crystal, space group, functional, result
Mg3TiO2(BO3)2, #26, DFT-r2SCAN, E_f -3.0 eV per atom
C10H9AgF3N3O3S, P-1, r2SCAN+rVV10, avg. Bader charge (F) -0.68 e
Cu2MnSiS4, #121, DFT-r2SCAN, basal-plane hole effective mass 1.8 m₀; hole effective mass along c 2.3 m₀
Sc2Co4Ga3, #64, DFT-r2SCAN, Ga 4p orbital occupancy per atom 2.6; occupied Ga 4p band center relative to the Fermi level -3.33 eV